DFT results

[r²SCAN+rVV10] ZnInAlTe2Se2 (space group P1), at 600 K: ω at 50% κph accumulation (100 nm grains) = 39 cm⁻¹, ω at 90% κph accumulation (100 nm grains) = 73 cm⁻¹
[r²SCAN+U] MgAlCrO4 spinel (space group Imma), at 300 K: ω at 50% κph accumulation (100 nm grains) = 150 cm⁻¹, ω at 90% κph accumulation (100 nm grains) = 375 cm⁻¹
[r²SCAN+rVV10] SrCaZnSbP (space group Cmc2_1), at 300 K: ω at 50% κph accumulation (100 nm grains) = 54 cm⁻¹, ω at 90% κph accumulation (100 nm grains) = 152 cm⁻¹
[r²SCAN+rVV10] GaRhSe3 (space group Pnma), at 600 K: ω at 50% κph accumulation (100 nm grains) = 61 cm⁻¹, ω at 90% κph accumulation (100 nm grains) = 104 cm⁻¹
[DFT-r2SCAN] La2HfSe5 (space group Pnma), at 600 K: ω at 50% κph accumulation (100 nm grains) = 41 cm⁻¹, ω at 90% κph accumulation (100 nm grains) = 119 cm⁻¹
[r²SCAN+U] β-LFP, at 300 K: ω at 50% κph accumulation (100 nm grains) = 107 cm⁻¹, ω at 90% κph accumulation (100 nm grains) = 225 cm⁻¹
[r²SCAN+rVV10] Zr2Br3Cl3 (space group P-62m), at 300 K: ω at 50% κph accumulation (100 nm grains) = 49 cm⁻¹, ω at 90% κph accumulation (100 nm grains) = 172 cm⁻¹
[r²SCAN+U] ε-ferric oxyhydroxide, at 300 K: ω at 50% κph accumulation (100 nm grains) = 135 cm⁻¹, ω at 90% κph accumulation (100 nm grains) = 288 cm⁻¹
[DFT-r2SCAN] Sc2In4O9 (space group P-3c1), at 300 K: ω at 50% κph accumulation (100 nm grains) = 77 cm⁻¹, ω at 90% κph accumulation (100 nm grains) = 171 cm⁻¹
[r²SCAN+U] CaCoSi2O6 pyroxene, at 300 K: ω at 50% κph accumulation (100 nm grains) = 116 cm⁻¹, ω at 90% κph accumulation (100 nm grains) = 329 cm⁻¹
[r²SCAN+rVV10] silver gallium telluride (space group R3m), at 300 K: ω at 50% κph accumulation (100 nm grains) = 44 cm⁻¹, ω at 90% κph accumulation (100 nm grains) = 87 cm⁻¹
[DFT-r2SCAN] Cu3NbSeS3 (space group R3m), at 300 K: ω at 50% κph accumulation (100 nm grains) = 47 cm⁻¹, ω at 90% κph accumulation (100 nm grains) = 73 cm⁻¹
[DFT-r2SCAN] Sr3WO6 (space group R-3), at 300 K: ω at 50% κph accumulation (100 nm grains) = 57 cm⁻¹, ω at 90% κph accumulation (100 nm grains) = 149 cm⁻¹
[DFT-r2SCAN] B-type aluminum metaphosphate, at 600 K: ω at 50% κph accumulation (100 nm grains) = 104 cm⁻¹, ω at 90% κph accumulation (100 nm grains) = 460 cm⁻¹
[DFT-r2SCAN] BaBi2Al4O12 (space group I4/m), at 600 K: ω at 50% κph accumulation (100 nm grains) = 59 cm⁻¹, ω at 90% κph accumulation (100 nm grains) = 307 cm⁻¹
[DFT-r2SCAN] Mg3PtO2(BO3)2 (space group C2/m), at 600 K: ω at 50% κph accumulation (100 nm grains) = 134 cm⁻¹, ω at 90% κph accumulation (100 nm grains) = 298 cm⁻¹
[DFT-r2SCAN] Na4Al3Si3O12 (space group P-43n), at 600 K: ω at 50% κph accumulation (100 nm grains) = 58 cm⁻¹, ω at 90% κph accumulation (100 nm grains) = 391 cm⁻¹
[r²SCAN+rVV10] Ba2MgSbAs (space group Cmc2_1), at 300 K: ω at 50% κph accumulation (100 nm grains) = 37 cm⁻¹, ω at 90% κph accumulation (100 nm grains) = 85 cm⁻¹
[r²SCAN+U] Nd2CoPtO6 (space group P2_1/c), at 600 K: ω at 50% κph accumulation (100 nm grains) = 62 cm⁻¹, ω at 90% κph accumulation (100 nm grains) = 213 cm⁻¹
[DFT-r2SCAN] Ag5MgSbO6 (space group P-31c), at 300 K: ω at 50% κph accumulation (100 nm grains) = 67 cm⁻¹, ω at 90% κph accumulation (100 nm grains) = 320 cm⁻¹
[r²SCAN+rVV10] zinc phosphorus trisulfide (space group C2/m), at 300 K: ω at 50% κph accumulation (100 nm grains) = 42 cm⁻¹, ω at 90% κph accumulation (100 nm grains) = 147 cm⁻¹
[r²SCAN+U] MnFeTi2O6 (space group P1), at 600 K: ω at 50% κph accumulation (100 nm grains) = 93 cm⁻¹, ω at 90% κph accumulation (100 nm grains) = 276 cm⁻¹
[r²SCAN+U] Mg2NiO3 (space group C2/m), at 300 K: ω at 50% κph accumulation (100 nm grains) = 158 cm⁻¹, ω at 90% κph accumulation (100 nm grains) = 387 cm⁻¹
[r²SCAN+U] CrVO3 (space group R-3), at 600 K: ω at 50% κph accumulation (100 nm grains) = 154 cm⁻¹, ω at 90% κph accumulation (100 nm grains) = 305 cm⁻¹